First-principles data

(010)-oriented RbSiN2H surface (Pca21) by r2SCAN+rVV10 -> surface energy γ 0.20 J/m^2
BeNdSi (P6$_3$/mmc), (10-11) face by r2SCAN -> surface energy γ 1.53 J/m^2
PdBaH (P2$_1$/c), (011) face by r2SCAN -> surface energy γ 0.57 J/m^2
BiAgSr (P4/nmm), (001) face by r2SCAN+rVV10 -> surface energy γ 0.46 J/m^2
alpha-MoSi$_2$ (I4/mmm), (101) face by PBE -> surface energy γ 2.19 J/m^2
Al$_2$YGe$_2$ (P-3m1), (0001) face by PBE -> surface energy γ 0.77 J/m^2
PtSr (P6$_3$/mmc), (10-11) face by r2SCAN -> surface energy γ 0.91 J/m^2
AlRu$_2$Y$_2$ (Immm), (013) face by r2SCAN -> surface energy γ 1.44 J/m^2
ZrHgTe$_2$ (P-3m1), (0001) face by r2SCAN+rVV10 -> surface energy γ 0.18 J/m^2
AgPt$_2$Ba$_2$ (Cmce), (110) face by r2SCAN -> surface energy γ 0.63 J/m^2
antiperovskite Sr3SnO (Pm-3m), (110) surface, another cut by PBE -> surface energy γ 0.98 J/m^2
tetragonal Pt$_2$Si, (001) face by r2SCAN -> surface energy γ 1.53 J/m^2